DFT results

At the r2SCAN+rVV10 level, tetrakis(tert-butoxo)hafnium adsorbed on a-Al$_2$O$_3$ (F coverage: 7.2 nm⁻²) (supercell area of 2.22 nm²) (remark: includes a rearrangement of the surface; one patch of a glass that a learned potential made; the slab has a lower form) shows a shortest distance from the molecule's O to the surface's Al of 1.77 angstrom, a shortest distance from the molecule's Hf to the surface's F of 2.18 angstrom, a maximum Hf-O bond strain in the molecule on adsorption of 14 % and an adsorbate net charge from Bader analysis of 0.03 e.